r2SCAN on HSE06 geometries run on monoclinic hafnium oxide, yttrium substitutional on hafnium complexed with a fluorine substitutional on oxygen, charge +1, spin 1/2, on the O site with 3 Hf at a mean 2.08 Å, about C1 symmetry, nucleus: Hf with 7 O at 2.04 to 2.25 Å, 3.49 Å from the atom with the most spin finished: net spin on the atom (in its Voronoi cell) = -0.004 electrons
transition-state theory on ωB97M-V//r2SCAN+rVV10 run on hydroxylated (101) surface of α-cristobalite SiO2, 4.9 OH nm⁻², all single silanols, reaction O-Ga(NMe2)2* + H → O-Ga(NMe2)* + HNMe2 (ligand's removal by a hydrogen atom; following O-H* + Ga(NMe2)3 → O-Ga(NMe2)2* + HNMe2; the grafted Ga is bonded to one O and one OH of the surface), lateral cell area of 1.63 nm² (remark: not checked against measurements; the saddle may be that of another motion) finished: log10 of the rate of crossing the barrier in s⁻¹ (from the gas at 1 Torr, per free site, 100 °C) = 2.7, log10 of the rate of crossing the barrier in s⁻¹ (from the gas at 1 Torr, per free site, 200 °C) = 3.3, log10 of the rate of crossing the barrier in s⁻¹ (from the gas at 1 Torr, per free site, 300 °C) = 3.7, log10 of the rate of crossing the barrier in s⁻¹ (from the gas at 1 Torr, per free site, 400 °C) = 3.9